Simulation summary

We ran r²SCANh on B2K3Nb3O12 in P31m and found that its calculated smallest valence-to-conduction band separation at the same k-point is 3.82 eV, its density is 3.85 g/cm³ and its formation energy ΔEcp relative to the most competing phases is -11 meV/atom.
When AuF4Hg in P-1 is calculated with HSE06 hybrid DFT, the calculated smallest valence-to-conduction band separation at the same k-point is 3.00 eV.
We ran HSE06 hybrid DFT on AuCs3O3Sn2 in P-3m1 and found that its calculated smallest valence-to-conduction band separation at the same k-point is 1.75 eV.
We ran HSE06 hybrid DFT on AgAlF6Mg in Pmma and found that its calculated smallest valence-to-conduction band separation at the same k-point is 5.08 eV.
Measurements on CdIn2Se4 (β) find a smallest direct gap of 1.49 eV (300 K, absorption). When spinel CdIn2Se4 in Fd-3m is calculated with r2SCAN meta-GGA, the calculated smallest valence-to-conduction band separation at the same k-point is 0.86 eV.
We ran rev-vdW-DF2 on CdClO2Tl in Pmmn and found that its calculated smallest valence-to-conduction band separation at the same k-point is 0.51 eV.
When Li3P3Y2 in R-3m is calculated with HSE06 hybrid DFT, the calculated smallest valence-to-conduction band separation at the same k-point is 1.36 eV.
We ran r2SCAN meta-GGA on CaCuF7Na2 in Cmmm and found that its calculated smallest valence-to-conduction band separation at the same k-point is 1.68 eV.
We ran HSE06 hybrid DFT on Br2CuGaI2 in C2 and found that its calculated smallest valence-to-conduction band separation at the same k-point is 3.11 eV.
When Cs2F6KRh in Fm-3m is calculated with HSE06 hybrid DFT, the calculated smallest valence-to-conduction band separation at the same k-point is 4.64 eV.
We ran HSE06 hybrid DFT on Cl4CsGa in I-4 and found that its calculated smallest valence-to-conduction band separation at the same k-point is 6.05 eV.
We ran HSE06 hybrid DFT on Al3LiP2Se2 in P-4m2 and found that its calculated smallest valence-to-conduction band separation at the same k-point is 2.69 eV.